amorphous HfO2 with 6.7 OH per nm², reaction O-H* + Si2H6 → O-SiH3* + SiH4, 1.19 nm² cell by r2SCAN+rVV10 (remark: one patch of a glass that a learned potential made) -> length of the new Si-O bond in the product 1.62 Å
β-Si3N4(0001) with 6.0 OH and 6.0 NH per nm², reaction O-H* + Si(nPr)(OMe)3 → O-Si(nPr)(OMe)2* + MeOH (Si(nPr)(OMe)3 = trimethoxy(propyl)silane), 1.50 nm² cell by r2SCAN+rVV10 (remark: the slab has a lower form) -> length of the new Si-O bond in the product 1.63 Å